{"compound": "AlN(10-10), with one OH on each top Al and one H on each top N", "system": "band of the C-H stretch of CH3 bonded to N (the highest in wavenumber of 3 such; one mode per cell) at the reacting site after the step O-H* + Hf(NMe2)4 → O-Hf(NMe2)3* + HNMe2, 0.9 nm² cell", "method": "r²SCAN+rVV10", "remark": "noisy force constants; the product may have lower forms", "Cartesian interatomic force constant along the bond [eV/Å²]": 29.1}